Calculated properties

- InNaO [P-42m]: DFT (PBEsol) formation energy -0.72 eV/atom
- TaReS2Se2 [P3m1]: DFT-LDA formation energy -0.76 eV/atom
- Cd2HfZrO6 [P4/mmm]: WC formation energy -2.29 eV/atom
- Ti2NbN3 [Cmcm]: DFT (PBEsol) formation energy -1.71 eV/atom
- GaAlC [F-43m]: r²SCAN+SOC formation energy 1.03 eV/atom
- AuAgPdSn [P3m1]: PET-OMat-S (machine-learned potential) formation energy 0.03 eV/atom
- NbTaN2 [P-6m2]: MS2 formation energy -1.24 eV/atom
- LaVO2S [P4/mmm]: DFT (PBE) formation energy -2.16 eV/atom
- Hg6S3SeTe2 [P3m1]: PET-OMAD-S (machine-learned potential) formation energy -0.14 eV/atom
- Sc2AlN3 [C2/c]: DFT (PBEsol) (remark: doubtful: it includes the strain energy of another functional's geometry) formation energy -1.98 eV/atom
- In7P5As2 [C2], C2 order with 52% unlike pairs: PET-OMAD-S (machine-learned potential) formation energy -0.20 eV/atom
- YGa2AlN4 [Pm]: PET-OMat-S (machine-learned potential) formation energy -0.91 eV/atom
- TaNb3P4 [Pmm2]: SCAN (remark: doubtful: it includes the strain energy of another functional's geometry) formation energy -1.02 eV/atom
- cerium oxytelluride (Ce2O2Te) [I4/mmm]: MACE-MPA-0 (machine-learned potential) formation energy -2.95 eV/atom
- MgCd2Sn3O6 [P3m1]: RPBE (remark: doubtful: it includes the strain energy of another functional's geometry) formation energy -1.03 eV/atom
- Ge2Ga2Te5 [P-3m1]: r2SCAN meta-GGA (remark: doubtful: it includes the strain energy of another functional's geometry) formation energy -0.12 eV/atom
- tin carbide (SnC) [P3m1]: DFT (PBEsol) (remark: doubtful: it includes the strain energy of another functional's geometry) formation energy 0.83 eV/atom
- Hf2Sn2S3Se5, two-dimensional structure: r2SCAN meta-GGA (remark: doubtful: it includes the strain energy of another functional's geometry) formation energy -1.04 eV/atom
- cubic germanium monoselenide: r2SCAN meta-GGA formation energy -0.14 eV/atom; vs measured: GeSe (Pnma): formation enthalpy -50.3 kJ/mol, or -0.26066 eV/atom (298.15 K)
- rutile-type zirconium dioxide: DFT (PBEsol) formation energy -3.49 eV/atom; vs measured: ZrO2 (baddeleyite, P21/c): formation enthalpy -1100.6 kJ/mol
- KIn2Ga [F-43m]: r2SCAN meta-GGA formation energy -0.01 eV/atom
- Zn5In3 [P3m1]: PET-OMat-S (machine-learned potential) (remark: doubtful: it relaxed to a cell whose proportions differ from the given one's by over 8%) formation energy 0.10 eV/atom
- ZrSiC2 [P3m1]: DFT (PBE) formation energy -0.07 eV/atom
- Re3MoS5Se3 [Pm]: MACE-MPA-0 (machine-learned potential) (remark: doubtful: it includes the strain energy of another functional's geometry) formation energy -0.43 eV/atom